First-principles data

[DFT-HSE06] orthorhombic DyAsO [Imm2] (remark: 4f levels left out): theoretical band-gap energy = 0.00 eV
[DFT-HSE06] Sn2AsSe [I41/amd]: theoretical band-gap energy = 0.00 eV
[DFT-HSE06] AgAuIn2Se4 [I-42m]: theoretical band-gap energy = 0.23 eV
[DFT-HSE06] cubic Na2AlOsO6 [Fm-3m]: theoretical band-gap energy = 0.00 eV
[r2SCAN+rVV10] monoclinic YInS3 [P21/m]: theoretical band-gap energy = 2.37 eV
[DFT-HSE06] monoclinic MnV3O8 [Cm]: theoretical band-gap energy = 1.13 eV
[DFT-HSE06] trigonal Cs3Na2CuF9 [P-3m1]: theoretical band-gap energy = 0.00 eV
[DFT-r2SCAN] tetragonal NH4Sb4F13 [I-4]: theoretical band-gap energy = 5.23 eV
[DFT-HSE06] tetragonal Ag3As (silver arsenide) [I4/mmm]: theoretical band-gap energy = 0.00 eV
[DFT-HSE06] monoclinic VTeS [C2/m]: theoretical band-gap energy = 0.00 eV
[DFT-HSE06] C14H12MnN2O4S [P-1]: theoretical band-gap energy = 3.03 eV
[DFT-HSE06] orthorhombic FeNbMo2Se8 [Pmm2]: theoretical band-gap energy = 0.00 eV
[r2SCAN+rVV10] monoclinic PdInTiTe3 [P21/m]: theoretical band-gap energy = 0.00 eV
[DFT-r2SCAN] tetragonal BaPd2InAl [P4/nmm]: theoretical band-gap energy = 0.00 eV
[DFT-HSE06] triclinic Tl2GeOS2 [P-1]: theoretical band-gap energy = 2.77 eV
[DFT-r2SCAN] monoclinic Au2ZnSn [P21/m]: theoretical band-gap energy = 0.00 eV
[r2SCAN+rVV10] monoclinic KPb2YI8 [P2/m]: theoretical band-gap energy = 2.76 eV
[DFT-HSE06] trigonal TlBiVCl6 [P-31c]: theoretical band-gap energy = 3.10 eV
[DFT-HSE06] Na2CeAcTe4 [P2/m]: theoretical band-gap energy = 2.15 eV
[DFT-HSE06] monoclinic La2SnI8 [C2/m]: theoretical band-gap energy = 2.42 eV
[DFT-HSE06] orthorhombic RhPd14In [Amm2]: theoretical band-gap energy = 0.00 eV
[DFT-HSE06] AgPtPS2 [Cmc21]: theoretical band-gap energy = 0.91 eV
[DFT-r2SCAN] CaMgAu [P-62m]: theoretical band-gap energy = 0.00 eV
[DFT-r2SCAN] trigonal AgAsSeO6 [P312]: theoretical band-gap energy = 0.76 eV